First-principles data

SCAN gives monoclinic SnGe3TeSe2S (space group #6) ((1,1) superlattice) (remark: doubtful: it includes the strain energy of another functional's geometry) a ΔHf of -0.2 eV/atom.